DFT results

| compound | space group | system | method | remark | result |
|---|---|---|---|---|---|
| wurtzite CuCl | P63mc | -1.5% biaxial strain in the (0001) plane | GFN1-xTB (tight binding) | - | total energy per atom referenced to zero strain 2.119 meV/atom; average in-plane normal stress (+ tensile, − compressive) -1.076 GPa |
| SrPbGe2O6 | P4/mmm | +0.75% uniaxial strain along [001] | SevenNet-0 (machine-learned potential) | - | total energy per atom referenced to zero strain 0.357 meV/atom; uniaxial stress σ (positive in tension) 1.300 GPa |
| WMoSe4 | - | sheet, +4% biaxial strain in its plane | Stillinger-Weber (force field) | - | total energy per atom referenced to zero strain 41.84 meV/atom; mean normal membrane stress (tension positive) 4.904 N/m |
| Ag6GeCrS8 | Pm | +2% biaxial strain in the (010) plane | DFT (PBEsol) | - | total energy per atom referenced to zero strain 4.061 meV/atom; average in-plane normal stress (+ tensile, − compressive) 1.559 GPa |
| zinc-blende InSb | F-43m | +2% biaxial strain in the (111) plane, other dimensions held | PET-OMat-S (machine-learned potential) | - | total energy per atom referenced to zero strain 7.228 meV/atom; average in-plane normal stress (+ tensile, − compressive) 1.540 GPa |
| AlGa2N3 | Cmc21 | +1.2% uniaxial strain along [010] | PET-OMat-S+D3(BJ) (machine-learned potential) | - | total energy per atom referenced to zero strain 1.510 meV/atom; uniaxial stress σ (positive in tension) 3.611 GPa |
| In3Ga2AlN6 | P3m1 | +1% uniaxial strain along [0001] | DFT (PBEsol) | - | total energy per atom referenced to zero strain 1.139 meV/atom; uniaxial stress σ (positive in tension) 2.843 GPa |
| ordered In0.75Ga0.25Se | P3m1 | ε_biax = +2% in the (0001) plane, all other strains zero | PET-OMAD-S+D3(BJ) (machine-learned potential) | - | total energy per atom referenced to zero strain 6.115 meV/atom; average in-plane normal stress (+ tensile, − compressive) 1.773 GPa |
| wurtzite MgO | P63mc | shear strain of +3.6% between the [1-100] and [0001] directions | rigid-ion Morse (force field) | - | total energy per atom referenced to zero strain 1.986 meV/atom; shear stress 1.466 GPa |
| ordered In0.5Ga0.5P0.5As0.5 | P3m1 | +1.5% strain applied along the [0001] axis | PET-OMAD-S (machine-learned potential) | - | total energy per atom referenced to zero strain 2.179 meV/atom; uniaxial stress σ (positive in tension) 1.905 GPa |
| ordered ZnS0.5Se0.5 | P3m1 | ε_biax = +3% in the (0001) plane, all other strains zero | DFT (r2SCAN) | - | total energy per atom referenced to zero strain 18.67 meV/atom; average in-plane normal stress (+ tensile, − compressive) 4.316 GPa |
| SiO2 | Cmce | +0.5% uniaxial strain along [010] | BKS (force field) | - | total energy per atom referenced to zero strain 0.080 meV/atom; uniaxial stress σ (positive in tension) 0.314 GPa |
| SnSb2Se2Te2 | R3m | +1% strain applied along the [1-100] axis | DFT-LDA | - | total energy per atom referenced to zero strain 0.533 meV/atom; uniaxial stress σ (positive in tension) 0.597 GPa |
| HfSiC2 | P63mc | -3% strain applied along the [11-20] axis | DFT (PBEsol) | - | total energy per atom referenced to zero strain 9.120 meV/atom; uniaxial stress σ (positive in tension) -7.651 GPa |
| NiPt | P3m1 | under biaxial strain of -0.8% in the (11-20) plane | MEAM (force field) | - | total energy per atom referenced to zero strain 1.749 meV/atom; average in-plane normal stress (+ tensile, − compressive) -2.645 GPa |
| Ni2AgSn | Fm-3m | under biaxial strain of +2.4% in the (111) plane | revPBE | doubtful: it includes the strain energy of another functional's geometry | total energy per atom referenced to zero strain 4.547 meV/atom |
| ordered Cd0.25Zn0.75Te | Amm2 | ε = +2.4% along [001], all other strain components zero | DFT (PBE) | - | total energy per atom referenced to zero strain 2.980 meV/atom; uniaxial stress σ (positive in tension) 1.363 GPa |
| ordered YIn0.5Ga0.5O3 | P-6m2 | under biaxial strain of -0.5% in the (10-10) plane | SevenNet-0 (machine-learned potential) | - | total energy per atom referenced to zero strain 0.426 meV/atom; average in-plane normal stress (+ tensile, − compressive) -0.995 GPa |
| cubic SrTiO3 | Pm-3m | under biaxial strain of +0.8% in the (001) plane | PET-OMAD-S (machine-learned potential) | - | total energy per atom referenced to zero strain 1.685 meV/atom; average in-plane normal stress (+ tensile, − compressive) 2.823 GPa |
| InGaS2 | - | sheet, -1% biaxial strain in its plane | DFT (PBEsol) | - | total energy per atom referenced to zero strain 1.997 meV/atom; mean normal membrane stress (tension positive) -0.982 N/m |
| cristobalite-type BAsO4 | - | under biaxial strain of +3% in the (001) plane | optB86b-vdW | - | total energy per atom referenced to zero strain 3.348 meV/atom; average in-plane normal stress (+ tensile, − compressive) 1.857 GPa |
| ordered Si0.25Ge0.75O2 | C2 | -2% strain applied along the [010] axis | PET-OMAD-S (machine-learned potential) | - | total energy per atom referenced to zero strain 0.694 meV/atom; uniaxial stress σ (positive in tension) -0.728 GPa |
| Hf2NbO6 | P-3m1 | -2.4% strain applied along the [0001] axis | DFT (PBE) | - | total energy per atom referenced to zero strain 3.365 meV/atom; uniaxial stress σ (positive in tension) -3.845 GPa |
| ordered In0.5Ga0.5Se0.75Te0.25 | P3m1 | ε_biax = -4.5% in the (0001) plane, all other strains zero | PET-OMat-S+D3(BJ) (machine-learned potential) | - | total energy per atom referenced to zero strain 33.27 meV/atom; average in-plane normal stress (+ tensile, − compressive) -4.531 GPa |